Computed values

At the DFT-PBEsol level, Ir$_{2}$InGa [P4/mmm] shows a frequency of the lowest Γ-point optical mode (negative values denote imaginary frequencies) of 66.94 cm⁻¹.
At the DFT-HSE06 level, MgAgAl$_{4}$ [C2/m] (biaxial ε$_{∥}$ = +2.4%, (001) plane) shows a frequency of the lowest Γ-point optical mode (negative values denote imaginary frequencies) of 65.08 cm⁻¹.
At the DFT-PBEsol level, In$_{4}$N$_{2}$PSb [P3m1] (remark: without LO-TO splitting) shows a highest Γ-point phonon frequency of 488 cm⁻¹.
At the MACE-MPA-0 (machine-learned potential) level, Al$_{2}$ZrO$_{5}$ [Cmcm] (biaxial ε$_{∥}$ = -0.5%, (001) plane) shows an atomic volume of 11.5 Å³ per atom.
According to DFT-r2SCAN, CdInPTe [R3m] (remark: without LO-TO splitting) has a highest Γ-point phonon frequency of 288 cm⁻¹.
At the rMS-RPBEl level, HfCrSi$_{2}$C$_{4}$ [P3m1] (remark: doubtful: the gap is so narrow that the bands may be inverted) shows a harmonic mean of the directional hole effective masses of 0.236 m_e.
At the PET-MAD-S 1.6+D3(BJ) (machine-learned potential) level, BiSb3P4S4 [P1] shows an incompressibility of 19 GPa.
At the DFT-PBEsol level, VFeSb [F$\bar{4}$3m] (biaxial ε$_{∥}$ = -1.6%, (001) plane) (remark: without LO-TO splitting) shows a highest Γ-point phonon frequency of 295 cm⁻¹.
At the optB86b-vdW level, PtNiGeSi [Pmn2$_{1}$] shows a density of states within about 0.2 eV of the Fermi energy of 0.301 states/eV per atom.
According to DFT-PBEsol, wurtzite BP [P63mc] (-3.6% uniaxial strain along [0001], other dimensions held) has a frequency of the lowest Γ-point optical mode (negative values denote imaginary frequencies) of 195.5 cm⁻¹, an average ε$_{∞}$ of 9.260, a static refractive index n(0) averaged over directions of 3.043 and a refractive index difference n$_{e}$ − n$_{o}$ of 0.031. In the lab, unstrained BP (F-43m) shows a refractive index of 3.34 (at 458 nm, 298 K, Brewster angle). In the lab, unstrained BP (zincblende, F-43m) shows an electronic permittivity of 8.6.
At the DFT-PBEsol level, zinc aluminum telluride [Fd$\bar{3}$m] shows a frequency of the lowest Γ-point optical mode (negative values denote imaginary frequencies) of 55.48 cm⁻¹, an orientation-averaged phonon thermal conductivity at 300 K of 5.191 W m-1 K-1 and a Tr(κ$_{L}$)/3 at 300 K with zero isotopic mass variance of 5.281 W m-1 K-1.
According to PET-MAD-S 1.6+D3(BJ) (machine-learned potential), Ga$_{2}$Al$_{2}$Te$_{5}$Se [P1] has a VRH shear modulus G of 19.45 GPa, a VRH Young's modulus of 47.65 GPa, a maximum zone-centre vibrational frequency of the computational cell of 381.8 cm⁻¹, a ΔH$_{mix}$ relative to GaAlSe$_{3}$ (Cc) and GaAlTe$_{3}$ (Cc) of 3.624 meV atom⁻¹, a Poisson's ratio ν$_{H}$ in the Hill approximation of 0.225 and an aggregate compressional wave velocity V$_{P}$ of 3.324 km/s.
According to DFT-r2SCAN, Hf$_{2}$ZrIr$_{6}$Pt$_{3}$ [C2/m] has a ΔH$_{f}$ of -0.93 eV/atom.
At the r²SCAN+rVV10 level, CuNiIn$_{3}$ [P3m1] (lattice parameters set to PdNiIn$_{3}$ values) shows a density of states within about 0.2 eV of the Fermi energy of 0.239 states/eV per atom.
According to DFT-HSE06, La$_{2}$Pt$_{2}$Hg [Immm] has a calculated bandgap energy of 0.00 eV.
According to rVV10, LaIBr$_{2}$ [Cmc2$_{1}$] (uniaxial strain ε = +1% along [100]) has an atomic volume of 34.8 Å³ per atom.